{"formula": "Ba2Ge2As3P", "sg": "C2", "xc": "r²SCAN", "hole effective mass (harmonic mean over directions) [m_e]": 0.308, "arithmetic mean of the Voigt and Reuss shear moduli [GPa]": 21.28, "Young's modulus (Voigt–Reuss–Hill average) [GPa]": 55.25, "mixing energy relative to BaGeP2 and BaGeAs2 in the I-42d structure [meV/atom]": 1.444, "Voigt-Reuss-Hill Poisson ratio ν_VRH": 0.298, "longitudinal wave velocity of the polycrystalline aggregate [km/s]": 3.833}
{"formula": "monoclinic copper tin gallium oxide (CuSn2GaO4)", "sg": "C2/m", "xc": "PBEsol", "hole effective mass (harmonic mean over directions) [m_e]": 0.996, "arithmetic mean of the Voigt and Reuss shear moduli [GPa]": 43.21, "Young's modulus (Voigt–Reuss–Hill average) [GPa]": 107.6, "Voigt-Reuss-Hill Poisson ratio ν_VRH": 0.245, "longitudinal wave velocity of the polycrystalline aggregate [km/s]": 4.425}